Calculated properties

reaction Ir(acac)(CO)2* → Ir(CH3C(O)CHC(CH2)O)(CO)2* + H* on Ir(100), acac: acetylacetonate by r2SCAN+rVV10//rev-vdW-DF2 (remark: the same calculation in rev-vdW-DF2 missed its lab check; it probably has a faster way to split) → activation energy from the adsorbed reactant 0.52 eV, E_TS relative to the gas-phase reactant -3.58 eV
bare CoSi2(111), ending in a Si-Co-Si trilayer, ordered monolayer of the phosphonic acid C8H19O3P (R-PO(OH)2 → RPO3H* + ½ H2, R = octyl), 4.1 × 10¹⁴ molecules/cm², 2 per cell by r2SCAN+rVV10 on rev-vdW-DF2 geometries (remark: this kind of calculation missed its lab check; such changes were mostly too negative; a packing that reacted further is lower, so the layer may not last; a proton has passed between the heads, so the equation gives their average form; includes a rearrangement of the surface) → work function shift ΔΦ on coating -2.99 eV
ordinary bond between two Ge atoms near the GeO2/Ge(001) boundary in model 2, 0.0 Å into the Ge from interface 1, total charge 0, reaction: Ge-Ge + HF → Ge-F + H-Ge by HISS (remark: one path at one site in one model; may include a change elsewhere in the stack; the products have a lower arrangement; not checked against measurements) → E_FS − E(site⁰) − E(HF, gas) 0.64 eV
TiO(CH3CH(CH3)O)2* → TiO(CH3CH(CH3)O)* + CH3CH(CH3)O* over TiN(100), N/Ti termination by RPBE//rev-vdW-DF2 (remark: this method puts whole depositions too far uphill) → ΔE_rxn (species adsorbed separately) 1.07 eV
detachment of the CCHCHCHCH ring from Mo(cyclo[CCHCHCHCH])(CO)2(NO)* on Mo(321), with the ring and Mo(CO)2(NO) both remaining adsorbed by harmonic transition-state theory on r2SCAN+rVV10//rev-vdW-DF2 (remark: the same calculation in rev-vdW-DF2 missed its lab check on barriers; an adsorbate's ring lies on the surface, and has nearly left its metal) → log10 of the rate constant of the forward reaction in s⁻¹ at 200 °C -1.4, log10 of the rate constant of the forward reaction in s⁻¹ at 300 °C 1.1, log10 of the rate constant of the forward reaction in s⁻¹ at 400 °C 2.9
fluorinated ZnO(10-10) surface of wurtzite, 11.9 F per nm², surface Zn atom (bonded to F and 2 O, and to Cl of the adsorbate; 1.0 Å below the adsorbate-free surface's top heavy atom) beside reacted BCl3 (split into BCl2 (on O) and Cl (on Zn)), surface coverage 0.75 nm⁻² by r2SCAN on r2SCAN+rVV10 geometries (remark: the surface is metastable, as it has a lower form; other products may be lower) → ground-state Bader charge of Zn 1.30 e, QTAIM charge of Zn in the presence of the core hole, including the hole's charge 1.87 e
amorphous oxide with a metal composition of In:Ga:Zn = 1:2:1, O atom (bonded to 2 Ga and 1 Zn; 3.70 Å from the defect) at interstitial H (charge +1; as a hydroxyl; nearest metals In at 2.6 Å, Zn at 2.7 Å, In at 2.8 Å, Zn at 2.9 Å and In at 3.0 Å) by DFT-r2SCAN (remark: such values missed their lab check; a learned potential made the glass) → ¹⁷O quadrupole coupling constant (C_Q) 4.83 MHz, quadrupole asymmetry parameter η 0.61
reaction Ru(C2H5)Cp(CO)2* → Ru(C2H4)Cp(CO)2* + H* on Ru(10-11) by harmonic transition-state theory on optB88-vdW//rev-vdW-DF2 (remark: the same calculation in rev-vdW-DF2 missed its lab check on barriers; the barrier may be far too high, as the path may not begin at the reactant's lowest pose) → log10 of the rate constant of the forward reaction in s⁻¹ at 200 °C 5.8, log10 of the rate constant of the forward reaction in s⁻¹ at 300 °C 7.1, log10 of the rate constant of the forward reaction in s⁻¹ at 400 °C 7.9
amorphous Ga-Zn mixed oxide with a molar Ga-to-Zn ratio of 5:1, Ga atom (bonded to 5 O at 1.86 to 2.04 Å) (the lower in coupling of 2 such), no defects, quench #8 by r2SCAN with semicore states (remark: such values missed their lab check; a learned potential made the glass; the sign means little, as η is near 1) → ⁷¹Ga quadrupole coupling C_Q (eQV_zz/h) -18.0 MHz
periclase (MgO), Sc_Mg–F_O center, charge +1, spin 1/2, about C2v symmetry, nucleus: Sc with 5 O at 2.12 to 2.20 Å and 1 F at 2.26 Å, part of the defect and with the most spin by r2SCAN on HSE06 geometries → local spin population from Voronoi analysis 0.744 electrons
hydroxylated monoclinic ZrO2 (-111) facet with 4.5 μ-OH groups per nm², surface Zr atom (bonded to 6 O and H; 1.6 Å below the adsorbate-free surface's top heavy atom) beside intact adsorbed SiHMe3, surface coverage 0.75 nm⁻² by HSE06 ΔSCF on r2SCAN+rVV10 geometries (remark: its lab check passed, but had no case like this; less sure for a transition metal in a compound) → Zr 3d5/2 chemical shift referenced to the substrate's own Zr 3d5/2 line -0.28 eV
α-Al2O3, Zr_Al–C_O center, charge 0, spin 1/2, about C1 symmetry, nucleus: Al with 5 O at 1.83 to 2.07 Å and 1 C at 1.94 Å, 1.94 Å from the atom with the most spin by r2SCAN on HSE06 geometries → ²⁷Al quadrupolar coupling constant -11.6 MHz, local spin population from Voronoi analysis 0.005 electrons
Ga3≡N• dangling bond near the Si3N4/polar GaN interfaces, 1.0 Å into the GaN from interface 2, the N face, (000-1), of GaN against Si3N4, total charge 0, reaction: N• + H2 → N-H + H by HISS (remark: one path at one site in one model; the dangling bond's spin starts on another atom; not checked against measurements) → ΔE_rxn (separated reactants → separated products) 0.15 eV
α-quartz SiO2 (No. 154), Zr_Si–Ga_Si center, net spin moment: 2 μB for charge +1, 1 μB for charge 0, metastable defect configuration for charge 0 by HISS (remark: it has rearranged away from the named sites; the same atoms are lower as another defect; one vibration describes it poorly; such values missed their lab check) → 1D effective phonon energy ħΩ, charge +1, +1/0 CCD 32 meV, Huang–Rhys S of the final charge state 0 after a vertical transition at the geometry of charge state +1 75, 1D effective phonon energy ħΩ, charge 0, +1/0 CCD 33 meV
BeCu (No. 221), sheared along [-1-11] on (112), cell otherwise free to relax by DFT-r2SCAN (remark: not checked against measurements; the structure may change to another form before the highest stress) → γ_eng at τ_peak 29.2 %
gas-phase dissociative ionization e⁻ + BMe2(acac) → BMe(acac) + CH3⁺ + 2 e⁻, acac: acetylacetonato by r2SCAN-D4//ωB97X-D3(BJ) (remark: not checked against measurements) → thermochemical threshold at 0 K 12.18 eV
Be-substituted AlP (F-43m, 1.56% Be occupancy on the Al site, 3.8×10²⁰ cm⁻³), periodic dopants in charge state q = 0, undoped lattice parameters from r2SCAN, w/o SOC by HSE06 on r2SCAN geometries (remark: this method missed its lab check) → calculated shift in band-gap energy when the undoped host is given as many holes, balanced by a uniform negative background charge 0.001 eV, optical effective mass of the undoped host with the same number of holes in a jellium background 0.600 mₑ, unscreened plasma frequency ħω_p (undoped host, same hole density, compensating jellium) 0.935 eV
HfSiO4 (I41/amd), F on O's site next to Si on Hf's site, charge +2, spin 1/2, about C1 symmetry, nucleus: Si with 5 O at 1.69 to 1.93 Å and 1 Si at 2.52 Å, part of the defect, 3.15 Å from the atom with the most spin by DD-PBE0 on HSE06 geometries (remark: the isotropic part lacks core polarization) → Fermi-contact hyperfine coupling a for silicon-29 0.92 MHz, b(²⁹Si) (A∥ = a + 2b) -0.39 MHz
shorted TaC/Hf0.5Zr0.5O2/TaC ferroelectric capacitor (Pca21 film, all layers (001)-oriented), film thickness 8 cation planes, ordered cation arrangement, misfit strain taken up by rock-salt TaC, sharp interfaces, no domain walls, P measured from cubic fluorite by TASK on r2SCAN+rVV10 geometries (remark: not checked against measurements; the electrode is strained by up to 5.3%) → normal component of the electric field within the film (negative if directed against the polarisation) -8.9 MV/cm
cubic Dy2O3, Ce_Dy defect, site 8a, first coordination shell 6 × O, average site–O distance 2.28 Å by DFT-HSE06 (remark: not checked against measurements) → most positive stable charge state 1 e
RuF5* dissociation to RuF4* + F* on the (100) face of Al-terminated RuAl carrying 4.7 C2H5 per nm², simulation cell of 1.07 nm² in the surface plane by RPBE//rev-vdW-DF2 (remark: the layer rearranges into a higher form than its reference, and a lower one may exist) → E_TS relative to the gas-phase reactant -5.10 eV, change in apparent activation energy relative to the clean surface, both measured from the gas phase 2.11 eV
amorphous Ni45Al30N25, melt-quenched, begun with parallel moments by DFT-PBEsol (remark: its elements have begun to separate, so it may depend on the cell's size; a learned potential made the glass) → typical nearest N–N distance 2.78 angstrom, typical N–Al distance (closest Al to each N) 1.88 angstrom, typical N–Ni distance (closest Ni to each N) 1.94 angstrom, typical nearest Al–Al distance 2.72 angstrom, typical Al–Ni distance (closest Ni to each Al) 2.40 angstrom, typical nearest Ni–Ni distance 2.39 angstrom
amorphous WO3, reaction W-O + H2 → W-H + H-O of one molecule with one W-O bond, at one 1.69 Å bond picked as typical, with the attacked W bonded to 5 O, and the leaving O to 1 W by r2SCAN on r2SCAN+rVV10 geometries (remark: barely checked against measurements; a learned potential made the glass; its cells are open ones, with large voids; probably about 0.2 eV too low, to judge by coupled cluster on molecules; the search is unsure in glasses with a metal; reducing the cations instead may be far more favourable; the attacked bond doesn't fully break) → E_TS (vs. free gas + empty glass) 1.85 eV, activation energy relative to the molecule's lowest-energy state next to the bond 1.82 eV
a shorted capacitor of wurtzite AlN (0001) between TaC(110) electrodes, 8 cation planes thick, rock-salt TaC strained to fit the film, abrupt single-domain model by r2SCAN+rVV10 (remark: not checked against measurements) → mean out-of-plane polar cation–anion displacement δ_z in the bulk crystal 0.59 angstrom
Al7BN8 (No. 8), Pt_i defect, ordered alloy by DFT-HSE06 (remark: a lower state may be missing; this method missed its lab check on levels) → free-to-bound emission linewidth at 300 K (electron capture in charge state +1) 0.65 eV
gaseous SnF4(C2H4), name: (ethylene)tetrafluorotin by G0W0@ωB97X-D3(BJ)//ωB97X-D3(BJ) (remark: not checked against measurements) → vertical ionization energy from occupied level 2 (counted from the HOMO, degenerate levels as one) 14.5 eV, vertical ionization energy from occupied level 3 (counted from the HOMO, degenerate levels as one) 14.8 eV, vertical ionization energy from occupied level 4 (counted from the HOMO, degenerate levels as one) 15.2 eV, vertical ionization energy from occupied level 5 (counted from the HOMO, degenerate levels as one) 16.4 eV, vertical ionization energy from occupied level 6 (counted from the HOMO, degenerate levels as one) 16.5 eV, vertical ionization energy from occupied level 7 (counted from the HOMO, degenerate levels as one) 16.6 eV
polar orthorhombic (Pca21) ZrO2 with N on 1.56% of the anion sites and Cl on 1.56% of the anion sites, stress-free, Zr32O62NCl cell by r2SCAN+rVV10 → mass density ρ 6.002 g/cc, effective polar optical phonon frequency 303 cm^-1
Rh(C2H4)2(acac)/HCOOH thermal ALD process for Rh on Rh(100), doses: 10 Pa for 2 s then 100 Pa for 10 s, with 5 s purges, acac: acetylacetonate by a mean-field microkinetic model on rev-vdW-DF2 (worse than guessing on published processes) (remark: this model missed its lab check; the model has no sink for the precursor's carbon, so any that stays limits growth; no sign that the precursor is stable; rests on which adsorbates are assumed to crowd each other; the precursor may go on decomposing, so the real window may end far lower; the film may be impure) → ALD window upper limit (scan range 50–400 °C) 400 °C
F-doped amorphous In-Ga-O (one F_O, In:Ga = 1:5), at an O site with original bond lengths of 1.84 and 1.87 Å (Ga–O) and 2.09 Å (In–O), E_F at the CBM, relative to ½F2 and ½O2 by DFT-HSE06 (remark: a learned potential made the glass; not checked against measurements; one site in one model; includes a lasting rearrangement of the glass) → energy of formation for charge state +1 -0.82 eV
wurtzite GaN (No. 186), Ir_Ga defect, charge -1, spin 3/2, about C3v symmetry, nucleus: Ga with 4 N at 1.95 Å, 5.25 Å from the atom with the most spin by DD-PBE0 on HSE06 geometries → ⁶⁹Ga nuclear quadrupole coupling eQV_zz/h -0.75 MHz, local spin population from Voronoi analysis 0.003 electrons
amorphous InGaZnO4 generated with a cooling rate of 270 K/ps, O atom (neighbours Zn at 1.97 Å (which has 4 O), In at 2.18 Å (6 O), In at 2.21 Å (5 O), In at 2.27 Å (4 O); 2.56 Å from the defect) at an O vacancy with one H 3.7 Å away (charge 0; as H on metal; the missing O was bonded to 2 In and 1 Ga; the metals nearest to the vacant site are In at 2.0 Å, Zn at 2.2 Å, Zn at 2.6 Å, Zn at 2.7 Å and Ga at 2.9 Å) by LAK on r2SCAN geometries (remark: a learned potential made the glass; it may ionize in a larger cell) → integrated s spin density within the atom's PAW sphere 0.015 electrons, p component of the local spin magnetization in the PAW sphere 0.080 electrons
substrate-free HfO2 film with a thickness of 8 cation layers, cut parallel to the (011) plane of the polar Pca21 crystal, c-axis polarization, 5 H2O added to each side of the slab, in-plane cell area 37 Å² by r2SCAN on r2SCAN+rVV10 geometries (remark: the same calculation in r2SCAN+rVV10 missed its lab check; includes the effect of the field from its faces' net charge; the bare film is only metastable) → [E(slab + n H2O) − E(bare slab) − n E(H2O)]/n -1.150 eV